{"formula": "Ga_Si near the SiO2/Al0.25Ga0.75N polar-face interfaces", "case": "3.7 Å deep in a-SiO2 beyond interface no. 1 (metal-polar Al0.25Ga0.75N(0001)), site bound to 4 O", "xc": "TASK", "remark": "one site in one model; shallow levels aren't counted", "stable charge state q for E_F anywhere in the Al0.25Ga0.75N band gap [e]": -1}